gaspéite (NiCO3) was studied in r2SCAN+U, where its upper limit of the phonon spectrum equals 1565 cm⁻¹, its highest zone-centre LO frequency equals 1565 cm⁻¹, its average phonon frequency equals 587 cm⁻¹, its Debye temperature θ_D from the average phonon frequency equals 1125 K, its largest phonon band gap equals 312 cm⁻¹ and its vibrational energy at 0 K equals 109.1 meV atom⁻¹.

Within r2SCAN+rVV10, trigonal MgSb4Te7 [P-3m1] is found to have a mean on-site force constant Φ_ii of Mg of 46 N/m, a mean on-site force constant Φ_ii of Sb of 71 N/m and a mean on-site force constant Φ_ii of Te of 67 N/m.